Calculated properties

## Ir2Ca2SO5 in Cm, No. 8
r2SCAN meta-GGA results
remark: doubtful: it includes the strain energy of another functional's geometry
ΔE_mix vs. Cmcm CaIrO3 and Cmcm CaIrS3: 102.5 meV atom⁻¹

## IrCaS2O in Cmcm, No. 63
LDA (VWN) results
remark: doubtful: it includes the strain energy of another functional's geometry
ΔE_mix vs. Cmcm CaIrO3 and Cmcm CaIrS3: 87.71 meV atom⁻¹